{"formula": "(-111)-oriented monoclinic HfO2 after surface hydroxylation (2.3 × 10¹⁴ terminal and 2.3 × 10¹⁴ bridging OH groups/cm²)", "case": "C atom (in C6H14O2Ti; bonded to H, O and 2 C; C-O 1.42 Å, C-C 1.52 Å) of the adsorbed product of the step O-H* + O-Ti(OiPr)3* → (O)2Ti(OiPr)2* + iPrOH (earlier: Ti(OiPr)4 binds at O-H and loses OiPr as iPrOH), adsorbate coverage of 0.76 per nm²", "xc": "r²SCAN ΔSCF on r²SCAN+rVV10 geometries", "remark": "not checked against measurements; the product may have lower forms", "core-level C 1s binding-energy shift (relative to C bonded to H, O and 2 C in gaseous Ti(OiPr)4) [eV]": -0.10, "initial-state part of the C 1s shift (relative to C bonded to H, O and 2 C in gaseous Ti(OiPr)4) [eV]": 0.71, "final-state (screening) part of the C 1s shift (relative to C bonded to H, O and 2 C in gaseous Ti(OiPr)4) [eV]": -0.81}
{"formula": "pristine TiN (100) facet", "case": "C atom (in C2H5Zn; bonded to 3 H and C) of the adsorbed product of the step ZnEt2 → ZnEt* + Et*, adsorbate coverage of 0.86 per nm²", "xc": "RPBE ΔSCF on r²SCAN+rVV10 geometries", "remark": "not checked against measurements; the product may have lower forms", "core-level C 1s binding-energy shift (relative to C bonded to 3 H and C in gaseous ZnEt2, after adding the adsorbate-free surface's work function) [eV]": -2.32}